{"compound": "Sc2TeSe", "space_group": "P63/mmc", "system": "point defect Cl_Te, 1 of 8 replaced", "method": "SevenNet-0 (machine-learned potential)", "ΔE_sub [eV]": 0.3}